First-principles data

[DFT (r2SCAN)] Zn₅S₂Te₃ in Cm: theoretical widest gap near the Fermi level = 0.788 eV, theoretical gap between filled and empty levels = 0.788 eV
[HSE06@PBE] RbLuSe₂ in R3̄m, (112̄0) face, 4.2 Å film: electron affinity = 2.2 eV
[PBE+D3(BJ)] W₃MoS₈ in Imm2, Fe_Mo center, 1 in 4: net spin moment of the cell = 2 μB, largest spin moment on one atom = 1.154 μB
[PBE+D3(BJ)] Sn4S5Se3 in P1, neutral Se-on-S antisite (site 1 of 5), 24-atom cell, from the pure elements: formation energy = 0.3 eV
[DFT (PBEsol)] B2 BeCo, Cu_Be center, 1 in 16: density of states within about 0.4 eV of the Fermi level = 0.984 states/eV per atom, spin polarisation near the Fermi level = -41.36 %, largest spin moment on one atom = 0.469 μB
[DFT (PBEsol)] Sr₂PdO₃ in Immm, (010) face, 7.9 Å film: work function = 3.3 eV
[DFT (PBEsol)] Ga₃Al₂As₄Sb in R3m: lattice constant a = 4.074 Å, lattice constant c = 49.96 Å
[revTPSS] Al₄P₃N, two-dimensional (2D) nanosheet: theoretical band gap = 1.5 eV
[PBE+D3(BJ)] Ge₂RhVTe₆ in R3, two-dimensional (2D) nanosheet, 2 layers: density of states within about 0.2 eV of the Fermi level = 0.468 states/eV per atom, spin polarisation near the Fermi level = 86.90 %, largest spin moment on one atom = 1.937 μB
[SevenNet-l3i5 (machine-learned potential)] GaAl₄Sb₅ in Imm2, (100) face, 6.5 Å film: surface energy = 0.4 J/m²
[DFT (LDA)] GaAs, (101̄0)-cut slab, about 10 Å thick, with Sb for the outermost As: theoretical band gap = 0.2 eV
[DFT (LDA)] In₃P₂As in Imm2, (100) face, 4.2 Å film: electron affinity = 3.9 eV
[PBE+D3(BJ)] KSb₂ in C2/m, (010) face, 6.3 Å film (remark: doubtful: it includes the strain energy of another functional's geometry): surface energy = 0.4 J/m²
[rSCAN] BC8 Si: theoretical gap between filled and empty levels = 0.000 eV
[DFT (LDA)] CdMnZnTe₃ in Imm2, (010) face, 4.4 Å film: electron affinity = 4.3 eV
[AM05] Zn₂SSe in R3m, Bi_S center (site 2 of 2), 1 in 8 (remark: doubtful: it includes the strain energy of another functional's geometry): substitution energy = 3.6 eV
[r2SCAN+D3(BJ)] BiSb₅Te₉ in P1, neutral Bi_Sb center (site 4 of 5), 30-atom cell: mean outward shift of the defect site's first shell of neighbours = 0.053 Å, largest shift of a host atom = 0.086 Å
[LDA (VWN)] L10 PdPt (remark: doubtful): density of states within about 0.4 eV of the Fermi level = 1.587 states/eV per atom
[DFT (r2SCAN)] ZnCd₅S₂Se₄ in R3: volume = 27 Å³ per atom
[DFT (r2SCAN)] YCu in Pm3̄m, (110) face, 12.3 Å film: work function = 3.3 eV
[DFT (PBEsol)] Rb₂NiF₆ in Fm3̄m, (110) face, 11.9 Å film: ionization potential = 7.7 eV
[DFT (PBE)] MgZnSnO₄ in Imma, Al_Sn center, 1 in 4: theoretical widest gap near the Fermi level = 2.015 eV, theoretical gap between filled and empty levels = 0.000 eV
[HSE06@PBE] 4H-SiC, neutral Si_C center (site 2 of 2), 32-atom cell: theoretical widest gap near the Fermi level = 1.356 eV, theoretical gap between filled and empty levels = 1.356 eV [observed: undoped SiC (4H, P63mc): band gap = 3.2 eV (298 K)]
[DFT (PBEsol)] Si2GeC in Cm: density of states within about 0.2 eV of the Fermi level = 0.141 states/eV per atom
[DFT (PBEsol)] SiTe₂ in I4̄2d, (110) face, 6.7 Å film: electron affinity = 4.2 eV
[MACE-MPA-0 (machine-learned potential)] Ge₄TeSe₃ in R3m: formation energy = -0.2 eV per atom
[PET-OMAD-S (machine-learned potential)] GaAl2 in C2/m, (001) surface, 9.4 Å film: surface energy = 0.8 J/m²
[PET-MAD-S 1.6 (machine-learned potential)] Ti₄Si₃Ge in Fmmm: formation energy = -0.5 eV per atom
[GLLB-SC] GaP in R-3m, (11-20) surface, 5.8 Å film: theoretical smallest direct gap = 0.630 eV [observed: bulk GaP (zincblende, F-43m): smallest direct gap = 2.78 eV (300 K)]
[DFT (PBE)] Fe₃Ni₄ in C2/m, (001) face, 17.4 Å film: mean distance to the nearest neighbour = 2.460 Å, distance between the film's outermost nuclei = 16.33 Å, shortest distance between two atoms = 2.406 Å
[DFT (PBE)] RuIr in R3̄m: lattice constant a = 2.709 Å, lattice constant c = 13.35 Å
[rigid-ion Morse (force field)] Sn₃SiO₈ in C2/m: bulk modulus = 233 GPa